Computed values

PBE run on ordered In0.5Ga0.5Se (P4/mmm, tetragonal) finished: density of states within about 0.2 eV of the Fermi level = 0.387 states/eV per atom
LDA (VWN) run on MoWTe4 (P-6m2) (remark: doubtful) finished: hole mass (harmonic mean over directions) = 0.543 m_e